Calculated properties

| compound | symmetry | system | functional | (PF/τ)_max (300 K) [×10¹⁰ W/(m K² s)] | (PF/τ)_max (600 K) [×10¹⁰ W/(m K² s)] | (PF/τ)_max (900 K) [×10¹⁰ W/(m K² s)] |
|---|---|---|---|---|---|---|
| CaIn₂O₄ | Cmcm | holes | HSE06 + spin-orbit coupling | 24 | 43 | 49 |